DFT results

formula & symmetry & case & functional & remark & ⟨d(Mg–C)⟩ over 4 C neighbors of the defect Mg [angstrom] \\
\hline
4H-SiC & P6$_{3}$mc, hexagonal & magnesium–arsenic defect pair ($\mathrm{Mg_{Si}}$–$\mathrm{As_{Si}}$), 4H polytype, -1 charge state, C1 symmetry & PBEsol at r2SCAN's lattice & the structure may be metastable in r2SCAN & 2.079 \\